Simulation summary

PET-OMat-S (machine-learned potential) run on PdNi2P (space group No. 63) finished: volume = 12.1 Å³/atom
DFT-PBEsol run on BaRuV2O8 (space group No. 164) finished: volume = 15.4 Å³/atom